Calculations on NaHg₂O₂I [P6₂22, hexagonal] with DFT (r2SCAN) yield a maximum Pockels coefficient r_max of 0.02 pm/V, a largest product of the cubed refractive index and the Pockels coefficient of 0.22 pm/V and a largest n³r divided by the dielectric constant along the field of 0.02 pm/V.
With r²SCAN and r²SCAN+rVV10, we obtain for Sr₂CaP₄ [Fdd2, orthorhombic] a maximum Pockels coefficient r_max of 1.95 pm/V, a largest product of the cubed refractive index and the Pockels coefficient of 50.4 pm/V and a largest n³r divided by the dielectric constant along the field of 3.24 pm/V.
With DFT (r2SCAN), we obtain for LaMgCuP₂ [P3m1, trigonal] a maximum Pockels coefficient r_max of 1.85 pm/V, a largest product of the cubed refractive index and the Pockels coefficient of 77.0 pm/V and a largest n³r divided by the dielectric constant along the field of 3.83 pm/V.
With DFT (r2SCAN), we obtain for La₃GaO₆ [Cmc2₁, orthorhombic] a maximum Pockels coefficient r_max of 1.75 pm/V, a largest product of the cubed refractive index and the Pockels coefficient of 14.2 pm/V and a largest n³r divided by the dielectric constant along the field of 0.79 pm/V.
Calculations on CaLaGaO₄ [Pnma, orthorhombic] with DFT (r2SCAN) yield a maximum Pockels coefficient r_max of 0.00 pm/V, a largest product of the cubed refractive index and the Pockels coefficient of 0.00 pm/V and a largest n³r divided by the dielectric constant along the field of 0.00 pm/V.
Calculations on La3Si2O7Cl3 [P21] with DFT (r2SCAN) yield a maximum Pockels coefficient r_max of 1.61 pm/V, a largest product of the cubed refractive index and the Pockels coefficient of 10.9 pm/V and a largest n³r divided by the dielectric constant along the field of 0.84 pm/V.
With r²SCAN and r²SCAN+rVV10, we obtain for PS₃F [Pc, monoclinic] a maximum Pockels coefficient r_max of 13.5 pm/V, a largest product of the cubed refractive index and the Pockels coefficient of 110 pm/V and a largest n³r divided by the dielectric constant along the field of 22.6 pm/V.
Calculations on Sr₃V₂O₈ [R-3m, rhombohedral] with DFT (r2SCAN) yield a maximum Pockels coefficient r_max of 0.00 pm/V, a largest product of the cubed refractive index and the Pockels coefficient of 0.00 pm/V and a largest n³r divided by the dielectric constant along the field of 0.00 pm/V.